## the gas-phase reaction Al(CH3CH(CH2)CH3)2Cp → AlCp + CH3CH(CH3)CH2CH2CH(CH3)CH3
rev-vdW-DF2//PBE0-D3(BJ) results
remark: not checked against measurements
reaction enthalpy at 298 K: 18.0 kJ/mol

## the gas-phase oxidative addition Ru(CH2CHCH2)2 + SiH2Cl2 → RuH(CH2CHCH2)2(SiHCl2)
PW6B95-D3(BJ)//ωB97X-D3(BJ) results
remark: the same calculation in ωB97M-V missed its lab check on transition metals' reaction enthalpies
reaction enthalpy at 298 K: -176.8 kJ/mol

## the gas-phase protolysis CuCl + HN(CH3)2 → Cu(N(CH3)2) + HCl
PW6B95-D3(BJ)//ωB97X-D3(BJ) results
remark: the same calculation in ωB97M-V missed its lab check on transition metals' reaction enthalpies
reaction enthalpy at 298 K: 148.2 kJ/mol

## gas-phase reaction BCl2(NEtMe) → BCl2(NHMe) + C2H4
ωB97M-V//PBE0-D3(BJ) results
remark: not checked against measurements
reaction enthalpy at 298 K: 78.8 kJ/mol
Gibbs energy of reaction at 298 K and 1 bar: 30 kJ/mol
Gibbs energy of reaction at 500 K and 1 bar: -4 kJ/mol
Gibbs energy of reaction at 700 K and 1 bar: -38 kJ/mol

## the gas-phase reaction AlF3 → AlF2 + F
ωB97M-V//PBE0-D3(BJ) results
remark: not checked against measurements
reaction enthalpy at 298 K: 644.4 kJ/mol

## gas-phase reaction Ni(dmap)2 + H2O → Ni(OH)(dmap) + Hdmap, dmap: 1-dimethylamino-2-propoxo
r2SCAN-D4//PBE0-D3(BJ) results
remark: not checked against measurements; a ground state's spin is unsure
reaction enthalpy at 298 K: 94.5 kJ/mol

## gas-phase reaction MoF4 + SiH4 → MoHF3 + SiH3F
CCSD(T)//PBE0-D3(BJ) results
remark: not checked against measurements
reaction enthalpy at 298 K: -59.1 kJ/mol

## the gas-phase reaction Ni(dmap)2 → NiH(dmap) + CH3N(CH3)CH2C(CH3)O, dmap: 1-dimethylamino-2-propoxide
r2SCAN-D4//PBE0-D3(BJ) results
remark: not checked against measurements; a ground state's spin is unsure
reaction enthalpy at 298 K: 238.8 kJ/mol